{"compound": "CuAl2", "space_group": "I4/mcm", "system": "Fe_Cu", "method": "optB86b-vdW on r2SCAN geometries", "local magnetic moment on Fe [μ_B]": 0.0}
{"compound": "Ge-doped rutile TiO2 (5 Ge replacing Ti in 8 formula units)", "system": "one quasi-random cell, stress-free, space group Immm, the ideal rutile cell's axes a ≤ b", "method": "r2SCAN+rVV10", "remark": "not checked against measurements", "a-axis length [Å]": 4.475, "lattice constant b [Å]": 4.475, "unit-cell edge length c [Å]": 2.909, "volume per formula unit [Å3]": 29.13, "largest cell-angle deviation Δθ_max from 90° [°]": 0.1}
{"compound": "gas-phase electron-impact dissociative ionization SnO2 + e⁻ → O⁺ + SnO + 2e⁻", "method": "ωB97M-V//ωB97X-D3(BJ)", "remark": "not checked against measurements", "0 K thermochemical threshold energy [eV]": 16.07}
{"compound": "amorphous InGaZnO4 with an OH coverage of 6.9 nm⁻²", "system": "etch step *Ga + *OH + HCl(g) + H2O(g) → *Ga-Cl + H2O(g) + H2O(g) (HCl turning OH into H2O, with H2O as the proton's relay, with its Cl going to Ga), in-plane supercell area: 1.16 nm2", "method": "r2SCAN+rVV10", "remark": "not checked against measurements; one patch of a glass that a learned potential made; the surface is metastable, as it has a lower form", "total adsorption energy of both molecules before reaction, negative if bound [eV]": -1.17, "E_rxn, isolated reactants to isolated products [eV]": -0.75, "reaction energy ΔE = E(separated products) − E(separated reactants), best site found [eV]": -0.80, "final-state energy before desorption, relative to the separated reactants [eV]": -1.99, "total desorption energy of both gaseous products [eV]": 1.24}
{"compound": "sublimation 1/2 Zn2(C5H11N2)4(s) → ZnC10H22N4(g) (C5H11N2 has SMILES C=C(C)[N-]N(C)C)", "system": "molecules packed in space group P21, Z(primitive) = 2", "method": "r2SCAN-D4//rev-vdW-DF2", "remark": "the same calculation in rev-vdW-DF2 missed its lab check on differences between like compounds", "static sublimation energy without vibrational contributions [kJ/mol]": 149.2, "ΔH_sub(298 K) estimated as ΔE_static − 2RT [kJ/mol]": 144.2}
{"compound": "H interstitial in amorphous Ga-Zn-O (Ga:Zn = 5:1)", "system": "174-atom cell, configuration 7, Fermi energy at the conduction band edge, ½H2 reference", "method": "HSE06 (relaxed in HSE06)", "remark": "a learned potential made the glass; not checked against measurements; includes a lasting rearrangement of the glass", "formation energy of the charge -1 defect at its most stable site as an OH group with two electrons trapped alongside [eV]": 0.05}
{"compound": "non-crystalline In–Ga–Zn oxide with [In]:[Ga]:[Zn] = 2:3:1", "system": "O atom (bonded to 1 In and 2 Ga; 2.71 Å from the defect) at an O vacancy holding one H (charge +1; as H on metal; the missing O was bonded to 2 In and 1 Ga; nearest metals Ga at 1.7 Å, In at 2.1 Å, In at 3.3 Å, In at 3.5 Å and Ga at 3.6 Å)", "method": "DFT-r2SCAN", "remark": "such values missed their lab check; a learned potential made the glass", "¹⁷O quadrupolar coupling constant C_Q [MHz]": 5.26, "quadrupolar asymmetry parameter η_Q": 0.28}
{"compound": "α-cristobalite SiO2(101) surface with 4.9 single silanol groups per nm²", "system": "band of the bend of OH bonded to Si (mixed with the motion of the slab's own bonds; Si-O stretch of OH bonded to Si; 2 modes per cell) at the reacting site before the step O-H* + Hf(NEtMe)4 → O-Hf(NEtMe)3* + HNEtMe, slab model with a cell area of 1.6 nm²", "method": "rev-vdW-DF2", "remark": "such values missed their lab check in r2SCAN+rVV10", "harmonic freq. (intensity-weighted avg.) [cm-1]": 976}